DFT results

Crystal  Space group  System  Theory  Remark  Result
ZrSiO4  I41/amd  P on Si's site  HSE06 hybrid DFT  this method missed its lab check  highest stable defect charge state 1 e
AlAs  -  chlorine at an interstitial site  HSE06 hybrid DFT  a lower state may be missing; this method missed its lab check  highest stable defect charge state 1 e; lowest stable defect charge state -1 e
AlN  -  aluminum-site iron  HSE06 hybrid DFT  this method missed its lab check  highest stable defect charge state 1 e; lowest stable defect charge state -1 e
InN  -  phosphorus at an interstitial site  DD-RSH-CAM  a lower state may be missing; the guest may have taken a host atom's site; this method missed its lab check  highest stable defect charge state 5 e